First-principles data

interstitial Zn in amorphous SiOCN containing 11% H, Fermi level in the centre of the gap; DFT (r2SCAN) (remark: not checked against measurements; the glass is a bond-switching model; no lower charge was tried); ground-state charge state 0.00 e